Simulation summary

r2SCAN+rVV10 run on CdInAlSe4 (space group I-4) finished: lattice thermal conductivity in its best direction at 300 K by the Boltzmann equation in r2SCAN = 4.81 W/(m K)
perturbation theory (r2SCAN) run on bismuth oxysulphide (space group Pnnm) finished: electronic permittivity, as AMSET was given it = 9.5
DD-RSH-CAM with spin-orbit coupling run on rutile germanium oxide finished: calculated band gap = 5.2 eV [lab value: band gap = 4.6 eV (rutile)]
r2SCAN+rVV10 run on Ce7O12 (space group R-3) finished: net moment = 0.2 μB per atom
r2SCAN+U+rVV10 run on schafarzikite-type NiSb2O4 finished: net moment = 0.0 μB per atom
isotropic Eliashberg theory in PBEsol run on SrCa3Cu (space group P21/m) finished: superconducting temperature by isotropic Eliashberg theory = 0.0 K
DFT-HSE06 run on calcium scandium oxide (space group Cmce) finished: energy of formation = -3.3 eV per atom
Boltzmann equation in r2SCAN run on zinc hexafluorostannate (space group R-3) finished: share of the lattice thermal conductivity that is tunnelling between modes at 300 K by the Boltzmann equation in r2SCAN = 7.36 %, ratio of the best direction's lattice thermal conductivity to the worst's at 300 K by the Boltzmann equation in r2SCAN = 1.48, lattice thermal conductivity in its worst direction at 300 K by the Boltzmann equation in r2SCAN = 4.46 W/(m K), mean width of the phonons, as a share of their frequency, at 300 K by the Boltzmann equation in r2SCAN = 3.23 %, mean lattice thermal conductivity in r2SCAN at 300 K = 5.18 W/(m K)